Simulation summary

Ni4Cu3Al in I4/mmm / PBEsol / lowest optical phonon at the zone centre (negative if imaginary) 161.6 cm⁻¹